DFT results

## hexagonal IrCo2Ni(11-20) surface [P-6m2], 7.8 Å thin film
LDA results
work function Φ: 4.63 eV

## Ti2Nb3N5 [C2/m], (010) surface, 6.5 Å film
PBEsol results
work function Φ: 3.05 eV

## CoPt5 [P4/mmm], (110) surface, 7.7 Å film
LDA results
work function Φ: 5.61 eV

## hexagonal MoRuGe(11-20) surface [P-6m2], 8.4 Å thin film
HSE06 results
work function Φ: 4.53 eV

## tetragonal IrCu8(110) surface [I4/mmm], 10.8 Å thin film
r2SCAN results
work function Φ: 4.49 eV

## trigonal PdNi2(10-11) surface [P-3m1], 8.8 Å thin film
r2SCAN+rVV10 results
work function Φ: 4.69 eV

## orthorhombic Nb2TiVO8(100) surface [Cmmm], 9.9 Å thin film
r2SCAN+D3(BJ)-ATM results
work function Φ: 4.74 eV

## orthorhombic ZrPd2Si2(010) surface [Cmc2_1], 16.8 Å thin film
HSE12s results
work function Φ: 4.29 eV